DFT results

hexagonal Mn3Sn (P63/mmc)
functional: HSEsol
calculated band gap: 0.00 eV
experiment: band gap = 0 eV (a metal, no gap)